Crystal, Symmetry, Case, Functional, Remark, Result
NiCu₄ (101), I4/mmm, thickness t = 5.0 Å, vdW-DF-cx, doubtful: it includes the strain energy of another functional's geometry, surface energy 2.6 J/m2
InGaAs₂, Pmc2₁, "neutral arsenic antisite on the gallium site, 32-site supercell, all Δμ = 0 relative to the elemental phases", LDA, doubtful: it includes the strain energy of another functional's geometry, defect formation energy 1.7 eV
Zn₃SSe₂, Cc, -, vdW-DF-cx, doubtful: it includes the strain energy of another functional's geometry, energy of formation -0.7 eV/atom
Ta2RhC, R-3m, "Mo substituting for Ta, 1 in 14", PBEsol, -, density of states within about 0.4 eV of the Fermi level 0.557 states/eV per atom
NbPd₄ (100), I4/m, thickness t = 6.2 Å, HSE06, -, calculated band gap 0.0 eV
Sc₄AuAg₂In, R3̄m, "neutral gold-site vacancy, 32-site supercell, all Δμ = 0 relative to the elemental phases", r²SCAN, -, defect formation energy 2.8 eV
ZrP₂O₇ (zirconium pyrophosphate), Pnnm, "substitutional silicon impurity at the phosphorus site, 1-in-8 replacement", PBEsol, -, net spin moment of the cell 0.929 μB; largest spin moment on one atom 0.154 μB
γ-indium monoselenide, R3m, "substitutional tantalum impurity at the indium site (site 2 of 2), 1-in-14 replacement", BEEF-vdW, -, net spin moment of the cell 2.001 μB; largest spin moment on one atom 1.065 μB
Ta₄NbW (101), P4/mmm, thickness t = 9.3 Å, r²SCAN, -, mean distance to the nearest neighbour 2.730 Å; distance between the film's outermost nuclei 7.949 Å; shortest distance between two atoms 2.623 Å
InGa3PAs3, Pmm2, "neutral P vacancy, 32-atom cell", r2SCAN+D4, -, net spin moment of the cell 0.944 μB; largest spin moment on one atom 0.110 μB
Ag3Cu3P2S8, P1, "Zn substituting for Cu (site 2 of 3), 1 in 6", r²SCAN, -, lattice constant a 6.406 Å; lattice constant b 6.335 Å; lattice constant c 7.698 Å; mean distance from the doped site to its 4 nearest neighbours 2.347 Å; change in volume per atom 1.729 %
AgCu₉ (110), P4/m, thickness t = 12.2 Å, PBEsol+D3, doubtful: it includes the strain energy of another functional's geometry, surface energy 2.8 J/m2
CoNi₂Al₂, I4/mmm, -, MACE-MPA-0 (machine-learned potential), -, volume 12 Å³/atom
Ca2WO5, C2, "(001) surface, 10.7 Å film", BLYP, -, calculated band gap 3.5 eV
Al₄Ti₃O₁₂, R3̄, -, HSE06, -, calculated band gap 4.3 eV
LiO₂ (lithium superoxide), P2₁/c, "neutral oxygen-site vacancy (3-fold site), calculated in a cell of 24 atoms", r²SCAN, -, calculated widest gap near the Fermi level 2.980 eV; calculated gap between filled and empty levels 0.643 eV
Cu₅AlP, P4/mmm, "substitutional selenium impurity at the phosphorus site, 1-in-4 replacement", r²SCAN, -, lattice constant a 3.767 Å; lattice constant c 6.412 Å; mean distance from the doped site to its 8 nearest neighbours 2.457 Å; change in volume per atom 2.340 %
Ba₅CaMg₄ (101), P4/mmm, thickness t = 16.7 Å, BEEF-vdW, -, density of states within about 0.2 eV of the Fermi level 1.231 states/eV per atom
NdIrP, I41md, -, r²SCAN, -, net moment 1.0 μB/atom
Co3CuAl2, P4mm, "neutral Al vacancy (next to 4 Al, 6 Co and 4 Cu), 24-atom cell, from the pure elements", PBEsol, -, defect formation energy 2.5 eV
VFe2Pt3, -, "(110) film, about 8 Å thick ({110} on the underlying tetragonal axes), with Co for the outermost Fe", PBEsol, doubtful, mean distance to the nearest neighbour 2.563 Å; height between the outermost atoms 5.673 Å; distance from a replaced site to the nearest atom of the rest of the film 2.511 Å
Ag₅AuIn₄Sb₄, P1̄, -, r²SCAN, -, energy of formation 0.0 eV/atom
Hf7TiC8, C2/m, "neutral Ti-on-Hf antisite (site 1 of 4), 32-atom cell, from the pure elements", HSE06, doubtful: it includes the strain energy of another functional's geometry, defect formation energy 0.4 eV
TiPt3Se8, P-3m1, "neutral Se-on-Pt antisite (site 2 of 2), 36-atom cell, from the pure elements", optB88-vdW, doubtful: it includes the strain energy of another functional's geometry, defect formation energy 1.5 eV